Calculated properties

Task: estimate the HSE06+D4 result for LiAgCl2 (R-3m).
Answer: calculated direct gap E_g,dir 4.511 eV

Q: What does r2SCAN+D3(BJ) give for Sc4SeTe5 (Cm) (at p = 4 GPa)?
A: The cell volume per atom is 25.7 Å^3/atom.